monoclinic thallium gallium diselenide / r2SCAN / net moment 0.00 μB per atom
Na$_{3}$CrS$_{4}$ [I$\bar{4}$3m] / r2SCAN / net moment 0.12 μB per atom
CsCa(OH)$_{3}$ [P1] / r2SCAN+rVV10 / net moment 0.00 μB per atom
CeNiGe [P6$_{3}$/mmc] / r2SCAN (remark: the magnetic order is undecided) / net moment 0.00 μB per atom
Ca$_{2}$NiCoO$_{6}$ [P2$_{1}$/c] / r2SCAN (remark: the magnetic order is undecided) / net moment 0.00 μB per atom
CuMn$_{2}$F$_{6}$ [P321] / r2SCAN / net moment 0.63 μB per atom
Nb$_{2}$ClF$_{7}$ [Cm] / r2SCAN+rVV10 / net moment 0.00 μB per atom
barium orthotitanate [Fddd] / r2SCAN / net moment 0.00 μB per atom
rhodium oxyhydroxide [R3m] / r2SCAN+D4 / net moment 0.00 μB per atom
CsLiTiS$_{3}$ [Cmcm] / r2SCAN+rVV10 / net moment 0.00 μB per atom
TaNb$_{6}$C [Cm] / r2SCAN+rVV10 / net moment 0.00 μB per atom
Rb2InCrF6 [Fm-3m] / r2SCAN+U / net moment 0.00 μB per atom
K$_{2}$Pt$_{4}$B [I4/mmm] / r2SCAN / net moment 0.00 μB per atom
CoWCl$_{5}$ [C2/m] / r2SCAN+U / net moment 0.00 μB per atom
K$_{2}$AgFeCl$_{6}$ [P2$_{1}$/c] / r2SCAN+U+rVV10 / net moment 0.00 μB per atom
Rb$_{2}$TiTeS$_{2}$ [Cmcm] / HSEsol / net moment 0.00 μB per atom